At the GGA-PBEsol level, ScPt3Ge in P4mm (on the lattice of YPt3Ge) shows a B0 of 127 GPa.
According to SevenNet-0 (machine-learned potential), Ir8Ag in I4/mmm (remark: doubtful: it relaxed to a cell whose proportions differ from the given one's by over 8%; without LO-TO splitting) has a highest Γ-point phonon frequency of 201 1/cm.
According to r²SCAN, GaB4As3PSb in P1 (biaxially strained by +2% in the (100) plane, cell otherwise fixed) has a mean nearest-neighbor separation of 2.116 angstrom, a minimum distance from Sb to its nearest neighbors of 2.303 angstrom and a first-shell Sb bond distance (max.) of 2.330 angstrom.
At the r²SCAN level, Al5GaNP3As2 in Pm shows an a of 6.559 angstrom, a b-axis length of 3.783 angstrom, a length of lattice vector c of 9.304 angstrom, a ρ of 3.319 g/cm3, a mean nearest-neighbor separation of 2.232 angstrom and a conventional unit-cell parameter β of 90.28 °.
According to rev-vdW-DF2, TiPbC2 in P3m1 has a formation energy of 0.63 eV per atom.
According to GGA-PBEsol, Mn23C6 in Fm-3m (P = 1.5 GPa) (remark: doubtful) has a B0 of 273 GPa.
According to B1WC, MgCd6Te7 in R3m (on the lattice of MgZn6Te7) has a computed band gap of 2.23 eV.
According to r2SCAN+D3(BJ), nevskite (bismuth monoselenide) (+4.5% shear deformation between [11-20] and [0001]) has a computed band gap of 0.00 eV.
At the EAM (force field) level, Ta4AlW5 in P4/mmm (biaxial ε∥ = +2.4%, (100) plane) shows a strain energy Es of 13.96 meV/atom and a mean in-plane stress (negative in compression) of 3.263 GPa.
According to HSE, beta-lead dioxide has a computed band gap of 0.00 eV. Measurements on it find an optical gap of 1.7 eV (β).
According to PBEsol+D3, K2SrZn2Se3S in P1 (P1 order with 44% unlike pairs) (remark: doubtful: it includes the strain energy of another functional's geometry) has an energy relative to the Cm ordering of -10.79 meV/atom.
At the r2SCAN+rVV10 level, WSb2 in Pnnm shows a mean atomic volume of 22.7 Å³ per atom.